Computed values

Compound  Symmetry  Case  Method  Remark  Result
InGaSeTe  -  sheet  DFT-PBEsol  doubtful  electron affinity 4.4 eV
Co2C  Pnnm  (001) surface, 4.2 Å film  DFT (LDA)  -  surface energy 3.5 J/m²
NaSr2O6Cl  Fm-3m  -  HSE06@PBE  -  calculated gap between filled and empty levels 3.176 eV
B2 IrAl  -  Cd_Al center, on 1 of 16 sublattice sites  DFT-PBE  -  density of states within about 0.4 eV of the Fermi level 0.198 states/eV per atom
CdI2-type MgCl2  -  -  SevenNet-0+D3(BJ) (machine-learned potential)  -  shear modulus (Hill average) 11.71 GPa; Young's modulus (Hill average) 29.25 GPa; elastic constant C11 65.66 GPa; elastic constant C12 16.52 GPa; elastic constant C13 4.61 GPa; elastic constant C33 21.54 GPa
RhCuAl2(110) surface  P4/mmm  slab thickness = 8.4 Å  DFT (LDA)  doubtful: it includes the strain energy of another functional's geometry  surface energy 1.7 J/m²
Hf2CSn MAX phase  -  v_Sn× center, supercell size: 32 atoms, reference: pure elements  MACE-MPA-0 (machine-learned potential)  -  formation energy 2.1 eV
Sr3TaNb2O9  P-3m1  -  DFT-r2SCAN  -  volume 13 Å³ per atom
TiNbAl6  C2/m  -  DFT-PBEsol  -  density of states within about 0.4 eV of the Fermi level 0.319 states/eV per atom
tetragonal GeO2(100) surface  -  slab thickness = 11.1 Å  PET-OMAD-S (machine-learned potential)  -  surface energy 1.1 J/m²
B2CS  -  two-dimensional structure  DFT-PBEsol  -  lattice constant a 2.847 Å; mean distance to the nearest neighbour 1.699 Å; height between the outermost atoms 2.692 Å; mean distance from S to its 3 nearest neighbours 1.885 Å
Te5Se  C2  Cl_Se center, on 1 of 6 sublattice sites  DFT-r2SCAN  doubtful  substitution energy 0.0 eV